## free-standing (100) slab of polar orthorhombic (Pca21) ZrO₂ with 8 cation layers, polar axis c, with 2 × (O replaced by 2 F) on each face per 26 Å² cell
r2SCAN+rVV10 results
remark: not checked against measurements
average bond length of surface F bonded to 1 cation: 1.90 angstrom
average Bader charge of surface F bonded to 1 cation: -0.66 e
mean cation–F bond length for 2-coordinate F at the surface: 2.11 angstrom
average Bader charge of 2-fold coordinated surface F: -0.74 e
mean cation–O bond length for 3-coordinate O at the surface: 2.13 angstrom
average Bader charge of 3-fold coordinated surface O: -1.33 e

## free-standing (111) slab of monoclinic (P21/c) Hf₀.₅Zr₀.₅O₂ with 2 cation layers, Hf and Zr in alternate planes, with 4 × (O replaced by 2 F) on each face per 49 Å² cell
r2SCAN+rVV10 results
remark: not checked against measurements; it may have no barrier to the lower form; only metastable
mean bond length of F bound to 1 cation (at the face with the lower vacuum level): 1.91 Å
mean Bader charge of F bound to 1 cation (at the face with the lower vacuum level): -0.67 e
average bond length of 2-fold coordinated F at the surface with the lower vacuum level: 2.10 angstrom
average Bader charge QB of fluorine with 2 neighbouring cations at the face where the vacuum level is lower: -0.74 e
average bond length of 3-fold coordinated F at the surface with the lower vacuum level: 2.20 angstrom
average Bader charge QB of fluorine with 3 neighbouring cations at the face where the vacuum level is lower: -0.77 e